Compound & System & Functional & Remark & Result \\
\hline
Cu(100) (clean surface) & ordered monolayer of the phosphonic acid C10H6F17O3P (R-PO(OH)2 → RPO3H* + ½ H2, R = 1H,1H,2H,2H-perfluorodecyl), 3.16 × 10¹⁴ molecules/cm², 1 per cell & rev-vdW-DF2 & not checked against measurements & SAM formation energy per molecule vs the unfunctionalized surface and gas-phase precursor (negative if exothermic) -2.07 eV; area-normalised energy of reaction between the uncoated substrate and the vapour (negative when exothermic) -6.5 eV/nm²; work function of the bare surface 4.81 eV \\
bare Mo(110) & ordered monolayer of the alcohol C12H26O (R-OH → RO* + ½ H2, R = dodecyl), 4.77 molecules per nm², 1 per cell & rev-vdW-DF2 & not checked against measurements & SAM formation energy per molecule vs the unfunctionalized surface and gas-phase precursor (negative if exothermic) -2.55 eV; area-normalised energy of reaction between the uncoated substrate and the vapour (negative when exothermic) -12.2 eV/nm²; work function of the bare surface 4.83 eV \\
Co(0001) (clean surface) & ordered monolayer of the alcohol C8H18O (R-OH → RO* + ½ H2, R = octyl), 3.81 × 10¹⁴ molecules/cm², 1 per cell & r2SCAN+rVV10 on rev-vdW-DF2 geometries & not checked against measurements & SAM formation energy per molecule vs the unfunctionalized surface and gas-phase precursor (negative if exothermic) -1.63 eV; work function of the bare surface 5.11 eV \\
Al$_{2}$O$_{3}$(0001) (α phase, clean surface) & ordered monolayer of the alcohol C12H26O (R-OH → RO* + H*, R = dodecyl, H* on a surface anion), 3.41 × 10¹⁴ molecules/cm², 2 per cell & r2SCAN+rVV10 on rev-vdW-DF2 geometries & not checked against measurements & SAM formation energy per molecule vs the unfunctionalized surface and gas-phase precursor (negative if exothermic) -2.72 eV \\